Computed values

InGaZnO4 (amorphous, 6.9 surface OH per nm²), surface Zn atom (bonded to 4 O; 2.6 Å below the adsorbate-free surface's top heavy atom) beside intact adsorbed ZnCl2, adsorbate coverage of 0.86 per nm² | PBEsol ΔSCF on r2SCAN+rVV10 geometries (remark: its lab check passed, but had no case like this; one small patch, and a learned potential made the glass; the surface is metastable, as it has a lower form; a bond of the surface opens) | zinc 2p3/2 core-electron binding energy shift (ΔCEBE) from the same level in the substrate: 0.06 eV
bare RuAl(110), Zn atom (bonded to 2 C, and to 2 Ru of the surface) of intact adsorbed ZnMe2, coverage 1.00 per nm² | r2SCAN ΔSCF on r2SCAN+rVV10 geometries (remark: not checked against measurements; at best metastable, as a reacted form is lower) | core-level Zn 2p3/2 binding-energy shift (relative to Zn bonded to 2 C in gaseous ZnMe2, after adding the adsorbate-free surface's work function): -2.71 eV | initial-state part of the Zn 2p3/2 shift (relative to Zn bonded to 2 C in gaseous ZnMe2, after adding the adsorbate-free surface's work function): 0.62 eV | final-state (screening) part of the Zn 2p3/2 shift (relative to Zn bonded to 2 C in gaseous ZnMe2, after adding the adsorbate-free surface's work function): -3.33 eV
hydroxylated wz-ZnO(0001) (5.6 μ-OH nm⁻²), surface Zn atom (bonded to 4 O; 1.3 Å below the adsorbate-free surface's top heavy atom; one of 2 alike) beside the adsorbed product of the step O-ZnEt* + O3 → O-Zn(OOOEt)* (earlier: ZnEt2 binds at O-H and loses Et as C2H6), adsorbate coverage of 0.92 per nm² | HSE06 ΔSCF on r2SCAN+rVV10 geometries (remark: its lab check passed, but had no case like this; the slab has an unscreened polarization field; the slab's own field lowers the top's lines by roughly 0.2 eV against the substrate's; the product may have lower forms) | zinc 2p3/2 core-electron binding energy shift (ΔCEBE) from the same level in the substrate: 0.48 eV
clean α-Al2O3(0001), Zn atom (in C2H5Zn; bonded to C, and to 3 O of the surface) of reacted ZnEt2 (split into C2H5Zn (on O) and C2H5 (on Al)), adsorbate coverage of 0.73 per nm² | HSE06 ΔSCF on r2SCAN+rVV10 geometries (remark: not checked against measurements; other products may be lower) | core-level Zn 2p3/2 binding-energy shift (relative to Zn bonded to 2 C in gaseous ZnEt2): -1.70 eV
silanol-terminated SiO2 (α-cristobalite, (101) face) with 4.9 single ≡Si–OH sites per nm², Zn atom (in Cl3HfOZn; bonded to O, and to O of the surface) of the adsorbed product of the step Zn-O-H* + HfCl4 → Zn-O-HfCl3* + HCl (earlier: ZnMe2 binds at O-H and loses Me as CH4, then H2O replaces the grafted group's Me with OH, releasing CH4), adsorbate coverage of 0.61 per nm² | r2SCAN ΔSCF on r2SCAN+rVV10 geometries (remark: not checked against measurements; the product may have lower forms) | core-level Zn 2p3/2 binding-energy shift (relative to Zn bonded to 2 C in gaseous ZnMe2): -0.45 eV | initial-state part of the Zn 2p3/2 shift (relative to Zn bonded to 2 C in gaseous ZnMe2): -0.02 eV | final-state (screening) part of the Zn 2p3/2 shift (relative to Zn bonded to 2 C in gaseous ZnMe2): -0.43 eV
bare Rh(111), Zn atom (in C2H5Zn; bonded to C, and to 3 Rh of the surface) of reacted ZnEt2 (split into C2H5Zn (on Rh) and C2H5 (on Rh)), coverage 1.01 per nm² | PBEsol ΔSCF on r2SCAN+rVV10 geometries (remark: not checked against measurements; other products may be lower) | core-level Zn 2p3/2 binding-energy shift (relative to Zn bonded to 2 C in gaseous ZnEt2, after adding the adsorbate-free surface's work function): -2.33 eV
gaseous diisopropylzinc (Zn(iPr)2), Zn atom (bonded to 2 C), isolated molecule | PBEsol ΔSCF on r2SCAN+rVV10 geometries (remark: its lab check passed, but lacked some of these elements) | core-level Zn 2p3/2 binding-energy shift (relative to Zn bonded to 2 C in gaseous ZnMe2): -0.48 eV
bare (0001)-oriented ruthenium surface, Zn atom (in C2H5Zn; bonded to C, and to 3 Ru of the surface) of the adsorbed product of the step ZnEt2 → ZnEt* + Et*, adsorbate coverage of 0.99 per nm² | r2SCAN ΔSCF on r2SCAN+rVV10 geometries (remark: not checked against measurements; the product may have lower forms) | core-level Zn 2p3/2 binding-energy shift (relative to Zn bonded to 2 C in gaseous ZnEt2, after adding the adsorbate-free surface's work function): -2.54 eV | initial-state part of the Zn 2p3/2 shift (relative to Zn bonded to 2 C in gaseous ZnEt2, after adding the adsorbate-free surface's work function): 0.59 eV | final-state (screening) part of the Zn 2p3/2 shift (relative to Zn bonded to 2 C in gaseous ZnEt2, after adding the adsorbate-free surface's work function): -3.13 eV
bare (111)-oriented iridium surface, Zn atom (in C2H5Zn; bonded to C, and to 3 Ir of the surface) of reacted ZnEt2 (split into C2H5Zn (on Ir) and C2H5 (on Ir)), adsorbate coverage of 0.98 per nm² | r2SCAN ΔSCF on r2SCAN+rVV10 geometries (remark: not checked against measurements; other products may be lower) | core-level Zn 2p3/2 binding-energy shift (relative to Zn bonded to 2 C in gaseous ZnEt2, after adding the adsorbate-free surface's work function): -2.13 eV | initial-state part of the Zn 2p3/2 shift (relative to Zn bonded to 2 C in gaseous ZnEt2, after adding the adsorbate-free surface's work function): 0.89 eV | final-state (screening) part of the Zn 2p3/2 shift (relative to Zn bonded to 2 C in gaseous ZnEt2, after adding the adsorbate-free surface's work function): -3.02 eV